{"compound": "YFe2BSi", "space_group": "I4mm", "system": "neutral vacant Fe site (Va(Fe)), 25-atom cell", "method": "HSE06", "DOS within ~0.4 eV of EF [states/eV per atom]": 0.368, "near-EF spin polarization [%]": 9.81, "total magnetic moment per cell [μB]": 23.55, "maximum local spin moment [μB]": 2.939}
{"compound": "Si3Ge2Sn", "space_group": "Cm", "system": "(010) surface, 6.0 Å film, hydrogen-capped", "method": "LDA", "ionization potential (IP) [eV]": 4.69}
{"compound": "Hf2Zr3N4(10-11) slab", "space_group": "P-3m1", "system": "10.9 Å film", "method": "MACE-MPA-0 (machine-learned potential)", "E_surf [J/m2]": 2.06}
{"compound": "Sr2CN2F2(11-20) slab", "space_group": "P-3m1", "system": "8.0 Å film", "method": "PBEsol", "EA [eV]": 1.20}
{"compound": "Pb4SnSe5", "space_group": "Immm", "system": "(100) surface, 8.6 Å film", "method": "HSE06", "ionization potential (IP) [eV]": 4.82}
{"compound": "Zr2Ge3SiN8", "space_group": "R3m", "method": "HSE06", "calculated maximum bandgap in the neighbourhood of the Fermi energy [eV]": 2.987, "calculated energy of the lowest unoccupied state relative to the highest occupied state [eV]": 2.987}
{"compound": "Sc3SiSe", "system": "thin film exposing the (100) face, about 15 Å thick (on the ordered crystal's own axes), with Fe for the outermost Sc", "method": "HISS", "net spin moment [μB per atom]": 0.19}
{"compound": "InGa5BAs7", "space_group": "R3m", "system": "Sn-on-In substitution (Sn(In)), 1 in 4", "method": "PBEsol", "ΔE_sub [eV]": 0.43}
{"compound": "RuRh", "system": "thin film exposing the (10-11) face, about 9 Å thick ({20-21} on the underlying hexagonal axes), with Co for the outermost Rh", "method": "PBEsol", "E_vac − EF [eV]": 4.66}
{"compound": "In5Al2SiSb6", "space_group": "P1", "system": "close pair", "method": "PBEsol", "pairwise interaction energy ΔE_int (positive = repulsive) [eV]": 0.163}
{"compound": "YAgSn", "system": "(10-10) film, about 8 Å thick", "method": "HSE06", "DOS within ~0.2 eV of EF [states/eV per atom]": 0.319}
{"compound": "AgCu2VSe4", "space_group": "P-42m", "system": "neutral antisite Ag on the vanadium sublattice (Ag(V)), 32-atom cell, from the pure elements", "method": "optB88-vdW", "remark": "doubtful: it includes the strain energy of another functional's geometry", "energy of formation [eV]": 4.32}
{"compound": "SrMoF6", "space_group": "I4/m", "method": "r2SCAN", "remark": "doubtful: it includes the strain energy of another functional's geometry", "enthalpy of formation [eV/atom]": -3.27}
{"compound": "ordered Sr2NBr0.5I0.5", "space_group": "R-3m", "system": "neutral vacant Sr site (Va(Sr)) (site 2 of 2), 32-atom cell, from the pure elements", "method": "PBEsol", "energy of formation [eV]": 4.61}
{"compound": "Pd5HgAs", "space_group": "P4/mmm", "system": "neutral B in an interstitial position (B(i)), 28-atom cell", "method": "r²SCAN+D3(BJ)-ATM", "DOS within ~0.4 eV of EF [states/eV per atom]": 0.260}
{"compound": "Zr2Sn", "space_group": "I4/mmm", "method": "PBEsol", "bulk modulus B0 [GPa]": 111}
{"compound": "ordered In0.25Ga0.25Al0.5P0.5Sb0.5(010) slab", "space_group": "Cm", "system": "4.1 Å film", "method": "r2SCAN", "average distance from each atom to its closest neighbor [Å]": 2.402, "geometric slab thickness excluding atomic radii [Å]": 3.768, "smallest interatomic separation [Å]": 2.288}
{"compound": "SrMgAgAl2", "space_group": "Imm2", "system": "neutral vacant Al site (Va(Al)) (5-fold site), 25-atom cell", "method": "PBEsol", "DOS within ~0.4 eV of EF [states/eV per atom]": 0.525}
{"compound": "ScVP2O8", "space_group": "C2/m", "system": "neutral vacant O site (Va(O)) (site 3 of 3), 36-atom cell, from the pure elements", "method": "r2SCAN", "energy of formation [eV]": 5.47}
{"compound": "ZrNb3V8", "space_group": "P3m1", "system": "neutral vacant Nb site (Va(Nb)) (next to 4 Nb and 12 V), 36-atom cell, from the pure elements", "method": "r2SCAN", "energy of formation [eV]": 5.67}
{"compound": "La3AgSiSe7", "space_group": "P6_3", "system": "Sb-on-Se substitution (Sb(Se)) (site 1 of 3), 1 in 28", "method": "CAM-B3LYP", "calculated energy of the lowest unoccupied state relative to the highest occupied state [eV]": 3.455, "total magnetic moment per cell [μB]": 1, "maximum local spin moment [μB]": 0.470}
{"compound": "Pb3Sn2HgSe6", "space_group": "P-1", "method": "HSE06", "DOS within ~0.4 eV of EF [states/eV per atom]": 0.082}
{"compound": "HgBiAs", "space_group": "P3m1", "method": "MS-B86bl", "DOS within ~0.2 eV of EF [states/eV per atom]": 0.252, "average vF [10⁵ m/s]": 7.107}
{"compound": "PtRh2S4", "space_group": "I4_1/amd", "method": "SCAN", "DOS within ~0.4 eV of EF [states/eV per atom]": 0.506}
{"compound": "AuNi3Sn3(010) slab", "space_group": "Cm", "system": "4.0 Å film", "method": "r²SCAN+rVV10", "remark": "doubtful: it includes the strain energy of another functional's geometry", "E_surf [J/m2]": 1.37}
{"compound": "Nb4V2CN5", "space_group": "P3m1", "method": "HSE06", "DOS within ~0.4 eV of EF [states/eV per atom]": 0.231}
{"compound": "RuCo2Ag", "space_group": "P3m1", "system": "(11-20) surface, 5.3 Å film", "method": "PBEsol+DMFT", "highest long-lived on-site d-electron moment in the paramagnetic (PM) phase [μB]": 1.556, "largest instantaneous d-electron local moment [μB]": 1.847, "QP mass enhancement": 3.399}
{"compound": "Sc3NiAl5(10-10) slab", "space_group": "P-62m", "system": "11.6 Å film", "method": "LDA", "E_vac − EF [eV]": 3.83}
{"compound": "CdSn2As2", "space_group": "R-3m", "system": "(11-20) surface, 6.1 Å film", "method": "PBEsol", "E_vac − EF [eV]": 4.20}
{"compound": "Ba2AuSb", "system": "thin film exposing the (110) face, about 12 Å thick (on the ordered crystal's own axes)", "method": "r2SCAN", "calculated minimum direct band gap [eV]": 0.813}
{"compound": "YSc2Al", "space_group": "P4mm", "method": "HSEsol", "calculated VBM–CBM gap [eV]": 0.00}
{"compound": "Ca6HfSe2S6", "space_group": "Fm-3m", "method": "PBEsol", "directionally averaged hole effective mass (harmonic mean) [m0]": 0.563, "GH [GPa]": 34.50, "Hill-averaged Young's modulus [GPa]": 84.81, "stiffness matrix element C11 [GPa]": 115.5, "stiffness matrix element C12 [GPa]": 20.48, "stiffness matrix element C44 [GPa]": 27.79}